CdZn2S2Se (P3m1) / HSE06 (remark: doubtful: it includes the strain energy of another functional's geometry) / formation energy from the elements: -0.8 eV/atom
VNb2 intermetallic (I4/mmm, No. 139) / optB88-vdW / minimum optical phonon frequency ω_min at the Γ point (imaginary modes negative): 166.7 cm^-1
LiSr2O6I (R-3, No. 148) / PBEsol / CBM effective mass: 0.70 mₑ
TaAu5 intermetallic (P4/mmm, No. 123) / LDA / near-Fermi-level density of states (DOS, window half-width ≈ 0.2 eV): 0.458 states/eV per atom
w-BN (P63mc), +2.4% uniaxial strain along [1-100], other dimensions held / BLYP / calculated VBM–CBM gap: 5.7 eV [experiment: unstrained BN (hexagonal, P63/mmc): band gap = 6.4 eV (approximate)]
lead tin selenide (Pb3SnSe4) (C2/m, No. 12) / PBEsol / formation energy from the elements: -0.5 eV/atom
yttrium indium scandium telluride (YInSc2Te2) (P4mm, No. 99) / HSE06 (remark: without LO-TO splitting) / top zone-centre optical mode: 271 cm^-1
PbGeO4 (P21/c, No. 14) / BEEF-vdW / formation energy from the elements: -1.1 eV/atom
Hg3SeTe2 (I-4m2, No. 119), -2.25% axial strain along [100] at fixed cross-section / PET-OMAD-S (machine-learned potential) (remark: without LO-TO splitting) / top zone-centre optical mode: 153 cm^-1
lithium strontium phosphide (LiSrP) (P-6m2, No. 187), -1.2% (11-20) biaxial strain / PBEsol / V/N: 21 Å3/atom
HfTiSe2Te2 (P2/m, No. 10), -2% [010] uniaxial strain / PBEsol+DMFT / calculated VBM–CBM gap: 0.0 eV
V3In intermetallic (Pm-3n, No. 223), external pressure of 6 GPa / PBEsol / minimum optical phonon frequency ω_min at the Γ point (imaginary modes negative): 84.26 cm^-1